Mg-doped GaP (5×10¹⁶ cm⁻³) under +0.4% strain / effective-mass theory with HSE06 parameters and dopant level, in ionisation statistics / freeze-out temperature T_f 144 K